## A15 BiNb3
HSE06 with spin-orbit coupling results
Weyl node separation (nodes closest to E_F, HSE06): 0.00 Å⁻¹
base-10 logarithm of the electron carrier concentration per cubic centimeter at 300 K, calculated with the HSE06 hybrid functional: 20.7